Simulation summary

1. VOCl (Pmmn), sheet, 2 layers: LDA DOS near E_F (about ±0.2 eV) 0.844 states/eV per atom, spin polarization near the Fermi level 100 %, maximum spin magnetic moment on a single atom 2.105 μB
2. Al₅Cu₂Ni₃ (P4/mmm), (110)-oriented surface, film thickness 6.2 Å: WC DOS near E_F (about ±0.2 eV) 0.474 states/eV per atom